Simulation summary

With MS-B86bl, we obtain for V2CrTi (P4/mmm) a density of states within about 0.2 eV of the Fermi level of 1.662 states/eV per atom and a mean Fermi velocity of 3.414 10⁵ m/s.
Calculations on AgCo4Ti5 (P4/mmm) with LDA yield a density of states within about 0.2 eV of the Fermi level of 1.366 states/eV per atom, a spin polarisation near the Fermi level of 2.05 % and a largest spin moment on one atom of 0.267 μB.
With PBEsol, we obtain for Mo2O3 (R-3c) (+1% uniaxial strain along [11-20]) a density of states within about 0.2 eV of the Fermi level of 0.160 states/eV per atom, an energy relative to the unstrained cell of 0.925 meV/atom and a uniaxial stress, positive in tension of 3.064 GPa.
Calculations on Ir3Sc4 (R-3m) (+1% uniaxial strain along [11-20], other dimensions held) with r2SCAN+D3(BJ)-ATM yield a density of states within about 0.2 eV of the Fermi level of 0.590 states/eV per atom.
With HSE06, we obtain for InNi5Co4 (P4/mmm) (remark: doubtful: the cell isn't fully relaxed) a density of states within about 0.2 eV of the Fermi level of 0.294 states/eV per atom, a spin polarisation near the Fermi level of -23.22 % and a largest spin moment on one atom of 2.086 μB.
Calculations on Cu2Co2In3Sn (Pmm2) with LDA yield a density of states within about 0.2 eV of the Fermi level of 0.835 states/eV per atom, a spin polarisation near the Fermi level of -43.86 % and a largest spin moment on one atom of 1.018 μB.
Calculations on Re3Si (Fm-3m) with HSE06 yield a density of states within about 0.2 eV of the Fermi level of 0.485 states/eV per atom, a mean Fermi velocity of 4.617 10⁵ m/s, a shear modulus (Hill average) of 66.33 GPa, a Young's modulus (Hill average) of 187.2 GPa, an elastic constant C11 of 446.0 GPa and an elastic constant C12 of 304.1 GPa.
Calculations on NbRh2Zn (Fm-3m) with r²SCAN yield a density of states within about 0.2 eV of the Fermi level of 0.732 states/eV per atom and a mean Fermi velocity of 2.895 10⁵ m/s.
Calculations on Cu2Pb3O5 (Immm) with TM yield a density of states within about 0.2 eV of the Fermi level of 0.246 states/eV per atom.
With PBEsol, we obtain for Ru2NiAl3 (P4/mmm) (+1.6% uniaxial strain along [001], other dimensions held) a density of states within about 0.2 eV of the Fermi level of 0.563 states/eV per atom, an energy relative to the unstrained cell of 3.070 meV/atom and a uniaxial stress, positive in tension of 5.099 GPa.
With BEEF-vdW, we obtain for Co2Y2Mg3 (Cmmm) (+2.4% shear strain between [100] and [010]) a density of states within about 0.2 eV of the Fermi level of 0.756 states/eV per atom, an energy relative to the unstrained cell of 1.274 meV/atom and a shear stress of 0.779 GPa.
Calculations on Pd6LaSb (P4/mmm) with HSE06 yield a density of states within about 0.2 eV of the Fermi level of 0.255 states/eV per atom.
With HSE06, we obtain for AuCu2Te6 (P-31m) a density of states within about 0.2 eV of the Fermi level of 0.422 states/eV per atom.
Calculations on CdAg2AuSc4 (R-3m) with SCAN yield a density of states within about 0.2 eV of the Fermi level of 0.654 states/eV per atom.
Calculations on GaAs (P63/mmc) (on the lattice of AlAs) with r²SCAN yield a density of states within about 0.2 eV of the Fermi level of 0.356 states/eV per atom and a mean Fermi velocity of 8.125 10⁵ m/s.
Calculations on Au2AgCu2Zn2 (C2/m) with PBEsol yield a density of states within about 0.2 eV of the Fermi level of 0.280 states/eV per atom.
With TM, we obtain for VHf3N (Pm-3m) a density of states within about 0.2 eV of the Fermi level of 0.740 states/eV per atom.
Calculations on TiCoGe (P-62m) with r²SCAN yield a density of states within about 0.2 eV of the Fermi level of 0.604 states/eV per atom, a spin polarisation near the Fermi level of 17.60 % and a largest spin moment on one atom of 0.552 μB.
Calculations on CuPrO3 (R-3c) (+3.38% shear strain between [11-20] and [0001]) with PBEsol yield a density of states within about 0.2 eV of the Fermi level of 1.583 states/eV per atom, a spin polarisation near the Fermi level of 75.17 %, a largest spin moment on one atom of 1.502 μB, an energy relative to the unstrained cell of 2.153 meV/atom and a shear stress of 1.841 GPa.
With PBEsol, we obtain for NaTiS2 (P-3m1) (at 15 GPa) a density of states within about 0.2 eV of the Fermi level of 0.421 states/eV per atom and a mean Fermi velocity of 4.348 10⁵ m/s.
Calculations on Mo7Ta (P4/mmm) (-1.6% uniaxial strain along [110]) with PBEsol (remark: doubtful) yield a density of states within about 0.2 eV of the Fermi level of 0.518 states/eV per atom.
With WC, we obtain for ZnSnCdSe3 (P3m1) a density of states within about 0.2 eV of the Fermi level of 0.129 states/eV per atom.
Calculations on CoN (P6_3mc) with PBEsol yield a density of states within about 0.2 eV of the Fermi level of 0.651 states/eV per atom, a mean Fermi velocity of 4.357 10⁵ m/s and an energy relative to the zinc blende structure of 59.82 meV/atom.
With LDA, we obtain for NiPd2Fe (P2/m) (at 8 GPa) a density of states within about 0.2 eV of the Fermi level of 1.003 states/eV per atom, a mean Fermi velocity of 2.961 10⁵ m/s, a spin polarisation near the Fermi level of -68.00 % and a largest spin moment on one atom of 2.914 μB.
With SG4, we obtain for Ti4VIn3 (I4/mmm) (+3% uniaxial strain along [100], other dimensions held) a density of states within about 0.2 eV of the Fermi level of 0.643 states/eV per atom, an energy relative to the unstrained cell of 9.374 meV/atom and a uniaxial stress, positive in tension of 5.730 GPa.
With mTASK, we obtain for InZr6Si (P-6m2) (remark: doubtful: the run may have ended in a false, metastable or unconverged electronic or spin state) a density of states within about 0.2 eV of the Fermi level of 0.503 states/eV per atom.
With HSE06, we obtain for trigonal BaSi2 (P-3m1) a density of states within about 0.2 eV of the Fermi level of 0.208 states/eV per atom and a mean Fermi velocity of 6.745 10⁵ m/s.
With PBEsol, we obtain for Au3Ge (I4/mmm) a density of states within about 0.2 eV of the Fermi level of 0.267 states/eV per atom, a mean Fermi velocity of 8.691 10⁵ m/s, a shear modulus (Hill average) of 17.05 GPa, a Young's modulus (Hill average) of 49.18 GPa, an energy relative to the Pmmn structure of 9.87 meV/atom and a Poisson's ratio (Hill average) of 0.442.
With PBEsol, we obtain for Al6Cu2NiPt (P3m1) (+1% biaxial strain in the (0001) plane) a density of states within about 0.2 eV of the Fermi level of 0.195 states/eV per atom, an energy relative to the unstrained cell of 2.479 meV/atom and a mean in-plane stress, positive in tension of 2.692 GPa.
With SOGGA11, we obtain for Zr2Hf2C3O (R-3m) (at 15 GPa) a density of states within about 0.2 eV of the Fermi level of 0.274 states/eV per atom.
With vdW-DF3-opt2, we obtain for PtNbSi (Imma) a density of states within about 0.2 eV of the Fermi level of 0.449 states/eV per atom.
Calculations on Si3Ge6C (R3m) with r²SCAN yield a density of states within about 0.2 eV of the Fermi level of 0.052 states/eV per atom.